formula; space group; system; method; remark; result
Zn4SSe3; P3m1, trigonal; -; HSE06; -; computed bandgap 2.45 eV
AuB; I4/mmm, tetragonal; -; BLYP; -; "N(E) within ~0.2 eV of EF 0.285 states/eV per atom; average Fermi velocity 9.660 10⁵ m/s"
SrAlSi; Cmcm; -; revTPSS; -; N(E) within ~0.2 eV of EF 0.500 states/eV per atom
Ba3STe2; P-3m1; -; PBEsol; -; ε(0) 13.9
TiRu2IrAl2; Cmmm; -; PBEsol; -; "N(E) within ~0.2 eV of EF 0.403 states/eV per atom; Voigt–Reuss–Hill shear modulus 122.0 GPa; VRH-averaged elastic modulus E 312.0 GPa; ν_VRH 0.278; speed of sound (longitudinal, polycrystalline) 6.266 km s⁻¹; shear sound speed (polycrystalline) 3.473 km s⁻¹"
NaLaRuH6; F-43m, cubic; shear strain of +4.5% between the [001] and [110] directions; PBEsol; -; ε(0) 12.3
YAgS2; P3m1, trigonal; -; r²SCAN; -; "lattice parameter a 4.031 Å; unit-cell parameter c 6.627 Å; density 4.646 g/cm3; mean distance to the closest neighbouring atom 2.565 Å"
BaAg3Ge; I4mm, tetragonal; -; HSE06; without LO-TO splitting; highest optical phonon frequency at Γ 188 cm⁻¹